DFT (r2SCAN) gives orthorhombic La₂NiPtSi₄ (Amm2, #38) an ε_2^inter(0.5 eV) of 63, an ε_2^inter(0.75 eV) of 38, an ε_2^inter(1 eV) of 30, an ε_2^inter(1.25 eV) of 30, an ε_2^inter(1.5 eV) of 25 and an ε_2^inter(2 eV) of 18.
DFT (r2SCAN) predicts that Sr4TlSn3 (Pmm2) has a real permittivity ε′ at 633 nm of 11 and an ε″(633 nm) of 15.
r2SCAN+U+rVV10 gives CrOF (Cmcm) a Cr atomic magnetic moment μ(Cr) of 2.44 μ_B and a F atomic magnetic moment μ(F) of 0.04 μ_B.
r2SCAN+rVV10 gives Cs2ReO3Cl3 (Pnma) a hole mass along the b-axis of 0.71 m₀.